| formula | space group | case | theory | remark | vertical emission energy for recombination of a conduction band electron with the defect in charge state +1 [eV] | vertical absorption energy for exciting an electron from the defect at charge 0 to the conduction band [eV] |
|---|---|---|---|---|---|---|
| monoclinic HfO2 | P2_1/c | As at the O position, O site with 3 Hf ligands, mean bond length 2.08 Å, net spin moment 0 μB when the charge is +1 and 1 μB when it is 0 | DFT (r2SCAN) | it has rearranged away from the named sites; a lower electronic state was found; one charge is never the lowest (negative U); such energies were too low in their lab check | 0.16 | 3.37 |